Simulation summary

ordered Sc0.75Ga0.25N (C2/c) | WC | calculated bandgap 0.6 eV